Computed values

Formula; Space group; System; Method; Remark; M_tot per cell [μB]; Maximum spin magnetic moment on a single atom [μB]
CdBi2PbO6; R3, no. 146; point defect F_O (site 1 of 2), substitution level 1/24; HISS; -; 1; 0.191
NaLaTi2O6; R3, no. 146; neutral point defect V_Ti (site 2 of 2), cell size N_atoms = 40; PBEsol; -; 4; 0.403
AcCd2BiO6; R3; Cl substituting for O (site 1 of 2), 1 in 18; PBEsol; doubtful: the moment doesn't fit the electron count, so bands are partly filled on this k-mesh; 0.875; 0.174
AgZn2GaSe4; Pm, no. 6; point defect Sn_Ga, substitution level 1/4; r2SCAN+D3(BJ)-ATM; -; 0.998; 0.161
Rb2NaHoF6; Fm-3m; K substituting for Rb, 1 in 6; HSE06; -; 12; 3.931
half-Heusler TiPtGe; F-43m; Mo substituting for Ti, 1 in 8; LDA; doubtful: the moment doesn't fit the electron count, so bands are partly filled on this k-mesh; 1.769; 0.891
In3Al5PAs7; Cm, no. 8; neutral point defect Al_As (site 7 of 7), cell size N_atoms = 48; r2SCAN+D3(BJ)-ATM; doubtful: the moment doesn't fit the electron count, so bands are partly filled on this k-mesh; 1.778; 0.320
Cs2Mn3Te4; Ibam, no. 72; neutral point defect V_Cs, cell size N_atoms = 36; LC-ωPBE; not the ground state; 59; 4.662
NiTl2OsO6; Fm-3m, no. 225; point defect Ga_Ni, substitution level 1/4; PBEsol; "not the ground state; doubtful: the moment doesn't fit the electron count, so bands are partly filled on this k-mesh"; 6.556; 1.606
YTlGeBr6; P312, no. 149; neutral point defect Br_i, cell size N_atoms = 27; r²SCAN; -; 1; 0.231
Ba3Mg2Cu2Sb4; P-3m1; La substituting for Ba (12-fold site), 1 in 12; HSE06; doubtful; 0.500; 0.073
ScVO4; C2/c; In substituting for V, 1 in 4; optPBE-vdW; -; 2; 0.479